We ran PET-OMat-S+D3(BJ) (machine-learned potential) on AcKSeTe (R3m) and found that its atomic volume is 35.7 A^3/atom.
When ordered ScSi0.25Ge0.75 (Cm) is calculated with DFT (r2SCAN), the atomic volume is 18.8 A^3/atom.